Computed values

When a (110) slab of RuCuAl2 (P4/mmm, #123) (10.7 Å film) is calculated with DFT (LDA), the work function is 5.01 eV.

We ran DFT-r2SCAN on a (110) slab of PbBi (P4/mmm, #123) (12.5 Å film) and found that its work function is 3.91 eV.

When a (110) slab of ScAuGe (F-43m, #216) (6.7 Å film) is calculated with DFT-PBE, the work function is 4.36 eV.

We ran RPBE on a (100) slab of TaNbC2 (C2/m, #12) (17.8 Å film) and found that its work function is 3.31 eV.